Simulation summary

Formula & Case & Method & Remark & Result \\
\hline
a-BN (sp²) & reaction B-N + NH3 → B-NH2 + H-N of one molecule with one B-N bond, at one 1.5 Å bond picked as typical, with the attacked B bonded to 3 N, and the leaving N to 3 B at angles of 114° and 115° to the bond, with the molecule beside it, before it reacts & r2SCAN+rVV10 & the glass is a bond-switching model; other bonds change too & partial charge of the attacked boron from Bader analysis 2.26 e; net Bader charge on the departing N -2.27 e; Bader charge of the nitrogen from the molecule -1.33 e; Bader effective charge of the H atom that undergoes transfer 0.48 e \\
amorphous SiBCN containing 8 atomic percent hydrogen (modeled as Si28B24N54C8H10) & reaction B-C + H2 → B-H + H-C of one molecule with one B-C bond, at one 1.57 Å bond picked as typical, with the attacked B bonded to 2 N and 1 C, and the leaving C to 2 B and 2 Si at angles of 108°, 113° and 114° to the bond, in the product & r2SCAN+rVV10 & the glass is a bond-switching model & partial charge of the attacked boron from Bader analysis 2.11 e; net Bader charge on the departing C -2.16 e; net atomic charge of the molecule's attacking H from Bader analysis -0.63 e; Bader effective charge of the H atom that undergoes transfer 0.03 e \\